Simulation summary

formula; space group; case; functional; result
Zr3AlN; -; (110) film, about 10 Å thick, with In for the outermost Al; r2SCAN meta-GGA; electronic density of states near the Fermi level (within about 0.2 eV) 0.776 states/eV per atom
Ba2SrIn2As4; No. 12; -; PET-OMAD-S (machine-learned potential); lowest ω_opt(Γ) (< 0 if imaginary) 50.37 cm-1
BaCaPb; P4/nmm; (101) surface, 8.9 Å film; r2SCAN meta-GGA; surface energy γ 0.8 J m-2
Y4In2O; No. 139; -; HLE17; electronic density of states near the Fermi level (within about 0.4 eV) 0.635 states/eV per atom
Rb2IrClBr5; No. 107; -; HSE12; maximum atom-resolved spin moment 0.769 μB
TaPd6Bi; P4/mmm; neutral Pd vacancy (next to 8 Pd and 4 Ta), 32-atom cell; DFT-LDA; electronic density of states near the Fermi level (within about 0.4 eV) 0.569 states/eV per atom
Fe4CoPt3; I4/mmm; (100) surface, 9.4 Å film; r2SCAN meta-GGA; surface energy γ 2.3 J m-2
BaRhIrSn2 (1 0 0) surface; No. 129; 9.2 Å thick layer; vdW-DF-cx; electronic density of states near the Fermi level (within about 0.2 eV) 0.626 states/eV per atom
Ge3SeTe2 (11-20) surface; No. 156; 4.1 Å thick layer; GGA-PBEsol; electron affinity (EA) 4.1 eV
HfPd6Al; No. 123; Zr_Hf, 1 out of 4; GGA-PBEsol; ΔE_sub 0.1 eV
La5PSe4 (0 0 1) surface; No. 139; 15.0 Å thick layer; GGA-PBEsol; electronic density of states near the Fermi level (within about 0.2 eV) 0.499 states/eV per atom
ordered InP0.8As0.2 (1 0 0) surface; No. 82; 9.3 Å thick layer; AM05; electron affinity (EA) 3.3 eV